r2SCAN+U gives CoTa2O6 (space group P42/mnm) a bulk modulus of 207 GPa.